{"compound": "clean (110) facet of NiAl", "system": "ordered monolayer of the amine C8H19N (R-NH2 → RNH2*, R = octyl), 4.33 molecules per nm², 1 per cell", "method": "optB88-vdW on rev-vdW-DF2 geometries", "remark": "not checked against measurements; noisy by about 0.05 eV", "work function of the uncoated surface [eV]": 4.91}
{"compound": "bare Al(111)", "system": "ordered monolayer of the phosphonic acid C10H6F17O3P (R-PO(OH)2 → RPO3H* + ½ H2, R = 1H,1H,2H,2H-perfluorodecyl), 3.63 molecules per nm², 1 per cell", "method": "rev-vdW-DF2", "remark": "not checked against measurements", "work function of the uncoated surface [eV]": 4.30}